First-principles data

Crystal, Space group, Theory, Remark, Bulk modulus [GPa], lab value
LiNbMoO6, #146, GGA-PBE, -, 62, -
Co2AlCu, P-6m2, MACE-MPA-0 (machine-learned potential), -, 149, -
Ga2Al3As5, #160, GFN1-xTB (tight binding), -, 63, -
zincblende zinc monoselenide, #216, GGA-PBE, -, 57, bulk modulus = 64 GPa
TaW4, #12, EAM (force field), -, 284, -
PbGe2C3, P3m1, GGA-PBE, -, 126, -
FeCoPtNi, #47, optB88-vdW, -, 213, -
Pd8GeSi7, #8, SevenNet-0 (machine-learned potential), doubtful: it relaxed to a cell whose proportions differ from the given one's by over 8%, 129, -